The 193Ir Mössbauer spectrum of V2IrN [R3m, #160] was studied in r2SCAN meta-GGA, where its isomer shift at Ir nuclei with respect to a metallic Ir absorber equals 0.56 mm/s. The 193Ir Mössbauer spectrum of YbRuIrGe2 [I-4m2, #119] was studied in r2SCAN meta-GGA, where its isomer shift at Ir nuclei with respect to a metallic Ir absorber equals -0.50 mm/s. The 193Ir Mössbauer spectrum of Ir2FeGa [I4/mmm] was studied in r2SCAN meta-GGA, where its isomer shift at Ir nuclei with respect to a metallic Ir absorber equals -0.77 mm/s. The 193Ir Mössbauer spectrum of Ir2CuZn8 [Immm, #71] was studied in r2SCAN meta-GGA, where its isomer shift at Ir nuclei with respect to a metallic Ir absorber equals 0.03 mm/s. Within r2SCAN meta-GGA, the 193Ir Mössbauer spectrum of Eu2Ir2GeC [Immm, #71] is found to have an isomer shift at Ir nuclei with respect to a metallic Ir absorber of 1.23 mm/s. Within r2SCAN meta-GGA, the 193Ir Mössbauer spectrum of La2Ir2Sn [Immm, #71] is found to have an isomer shift at Ir nuclei with respect to a metallic Ir absorber of 1.28 mm/s. The 193Ir Mössbauer spectrum of Li6Ir2Ge [R-3m] was studied in r2SCAN meta-GGA, where its isomer shift at Ir nuclei with respect to a metallic Ir absorber equals 1.30 mm/s. Within r2SCAN meta-GGA, the 193Ir Mössbauer spectrum of Ti3NiIr2In2Ga [Amm2, #38] is found to have an isomer shift at Ir nuclei with respect to a metallic Ir absorber of 1.02 mm/s. The 193Ir Mössbauer spectrum of Ba2RhIrSi2 [P-4m2, #115] was studied in r²SCAN+rVV10, where its isomer shift at Ir nuclei with respect to a metallic Ir absorber equals 0.23 mm/s. The 193Ir Mössbauer spectrum of Sc6IrGa5 [Cmmm, #65] was studied in r2SCAN meta-GGA, where its isomer shift at Ir nuclei with respect to a metallic Ir absorber equals 1.38 mm/s. Within r2SCAN meta-GGA, the 193Ir Mössbauer spectrum of YIr [Pnma, #62] is found to have an isomer shift at Ir nuclei with respect to a metallic Ir absorber of 1.95 mm/s. Within r2SCAN meta-GGA, the 193Ir Mössbauer spectrum of Cu2IrIn [P4/mmm, #123] is found to have an isomer shift at Ir nuclei with respect to a metallic Ir absorber of -1.11 mm/s.